DFT results

We ran r2SCAN meta-GGA on orthorhombic Cl2 Hg1 Pb1 Se1 (space group Cmcm) and found that its static k value is 29.7. We ran r2SCAN+D4 on tetragonal thorium nitride chloride (space group P4/nmm) and found that its static k value is 21.7. When tetragonal Ba1 N1 Nb1 O2 (space group P4mm) is calculated with r2SCAN meta-GGA, the static k value is 35.8. When orthorhombic Br4 Ge1 Na2 (space group Fmm2) is calculated with r2SCAN+rVV10, the static k value is 9.3. We ran r2SCAN meta-GGA on KBaP (space group P-62m) and found that its static k value is 36.7. We ran r2SCAN meta-GGA on rhombohedral In1 Na1 Se2 (space group R-3m) and found that its static k value is 16.1. When triclinic N1 Na1 O1 (space group P-1) is calculated with r2SCAN meta-GGA, the static k value is 6.5. When tetragonal K1 Se1 Tl1 (space group P4/nmm) is calculated with r2SCAN meta-GGA, the static k value is 25.0.